Computed values

r2SCAN ΔSCF on r2SCAN+rVV10 geometries predicts that a surface Ru atom (bonded to 6 Al and 4 Ru, and to O of the adsorbate; 0.1 Å above the adsorbate-free surface's top heavy atom) beside intact adsorbed N2O on bare RuAl(110) (coverage 1.00 per nm²) (remark: its lab check passed, but had no case like this; at best metastable, as a reacted form is lower) has a ΔE$_{B}$(Ru 3d5/2) relative to the substrate line of 0.39 eV, a ΔBE_initial(Ru 3d5/2) vs. substrate peak of 0.50 eV and a final-state (screening) contribution to the Ru 3d5/2 binding energy shift from the substrate line of -0.11 eV.